NiCrO₃ (No. 155) / r2SCAN+U / enthalpy of formation -1.69 eV atom⁻¹
Cr₃O₂ (No. 66) / DFT-r2SCAN / crystallographic density D_x 4.89 g/cm^3 / energy relative to competing phases 452 meV atom⁻¹ / cohesive energy per atom 4.39 eV atom⁻¹ / total density of states (TDOS) at E_F 0.11 per eV per atom